First-principles data

r2SCAN on HSE06 geometries run on tetragonal rutile tin(IV) oxide, In(Sn)–Ga(Sn) complex, charge -1, spin 1/2, about Cs symmetry, nucleus: Sn with 6 O at 2.01 to 2.16 Å, 2.16 Å from the atom with the most spin (remark: the isotropic part lacks core polarization) finished: isotropic ¹¹⁹Sn hyperfine coupling constant A_iso = 148 MHz, ¹¹⁹Sn dipolar hyperfine coupling T (A∥ = a_iso + 2T) = 6.60 MHz